[PET-OMAD-S (machine-learned potential)] SrMg4 (No. 87), (001) slab, film thickness 10.6 Å: surface energy = 0.5 J m⁻²
[LDA] ordered AlP0.25As0.75 (No. 156), (11-20) slab, film thickness 7.9 Å (remark: doubtful: it includes the strain energy of another functional's geometry): surface energy = 0.9 J m⁻²
[MACE-MPA-0 (machine-learned potential)] MnSn (P6/mmm), (10-11) surface, 10.6 Å film: surface energy = 1.2 J m⁻²
[PBEsol] Ti3TaAl2C2 (No. 156), (11-20) slab, film thickness 7.6 Å: surface energy = 2.8 J m⁻²
[HISS] SrMg2Rh (No. 160), (11-20) slab, film thickness 6.9 Å (remark: doubtful: it includes the strain energy of another functional's geometry): surface energy = 0.8 J m⁻²
[PBEsol] MgZrO3 (R-3), (11-20) surface, 10.7 Å film: surface energy = 1.6 J m⁻²
[PBEsol+SOC] GdRu2B2 (No. 70), (010) slab, film thickness 8.9 Å: surface energy = 2.2 J m⁻²
[PBEsol] La3RhAl3Sn2 (No. 189), (10-10) slab, film thickness 19.3 Å: surface energy = 0.9 J m⁻²